half-Heusler LiMgBi (F-43m) by r2SCAN+rVV10 -> E_form -0.5 eV/atom
monoclinic Rb3Sb2Br9 (P2_1/c, No. 14) by r2SCAN+rVV10 -> E_form -1.3 eV/atom